Formula	System	Method	Remark	Result
organosilicate glass (SiCOH) with two methyl groups to three Si (modelled as Si27C18O45H54)	one HCl molecule, at one cell's bottleneck, centred 1.82 Å from the nearest atom of the undisturbed glass, closest contact H to H 2.24 Å	transition-state theory on r2SCAN+rVV10	not checked against measurements; the glass is a bond-switching model; a lower path may be missing; uncertain by an order of magnitude or more; a real film may be far more permeable	common logarithm of that cell's permeation coefficient in mol/(m s Pa) for a dilute gas at 200 °C -15.3; common logarithm of that cell's permeation coefficient in mol/(m s Pa) for a dilute gas at 400 °C -15.0
methylated silica glass (SiCOH) with three Si atoms per methyl group (simulation cell Si30C10O55H30)	one Ne atom	transition-state theory on r2SCAN+rVV10	not checked against measurements; the glass is a bond-switching model; uncertain by an order of magnitude or more; a real film may be far more permeable	log₁₀[P/(mol m⁻¹ s⁻¹ Pa⁻¹)] for the dilute gas at 25 °C, 5-cell median -15.2; log₁₀[P/(mol m⁻¹ s⁻¹ Pa⁻¹)] for the dilute gas at 200 °C, 5-cell median -14.5; log₁₀[P/(mol m⁻¹ s⁻¹ Pa⁻¹)] for the dilute gas at 400 °C, 5-cell median -14.1
amorphous SiO2 of low density	one H2 molecule, at one cell's bottleneck, in a ring of 9 Si and 9 O atoms, centred 2.32 Å from the nearest atom of the undisturbed glass, closest contact H to O 2.15 Å	transition-state theory on r2SCAN+rVV10	not checked against measurements; the glass is a bond-switching model; may be far too high, as there is hardly a barrier; uncertain by an order of magnitude or more; a real film may be far more permeable	common logarithm of that cell's permeation coefficient in mol/(m s Pa) for a dilute gas at 25 °C -16.5; common logarithm of that cell's permeation coefficient in mol/(m s Pa) for a dilute gas at 200 °C -15.0; common logarithm of that cell's permeation coefficient in mol/(m s Pa) for a dilute gas at 400 °C -14.2; common logarithm of that cell's permeation coefficient in mol/(m s Pa) for a dilute gas at 900 °C -13.2
vitreous Al2SiO5	one H2O molecule, at one cell's bottleneck, in a ring of 4 Al, 2 Si and 6 O atoms, centred 1.54 Å from the nearest atom of the undisturbed glass, closest contact H to O 1.48 Å	transition-state theory on r2SCAN+rVV10	not checked against measurements; a learned potential made the glass; bonds of the glass change; for the intact gas, which may also react with the glass; a lower path may be missing; uncertain by an order of magnitude or more; a real film may be far more permeable	common logarithm of that cell's permeation coefficient in mol/(m s Pa) for a dilute gas at 200 °C -21.9; common logarithm of that cell's permeation coefficient in mol/(m s Pa) for a dilute gas at 400 °C -20.2; common logarithm of that cell's permeation coefficient in mol/(m s Pa) for a dilute gas at 900 °C -18.3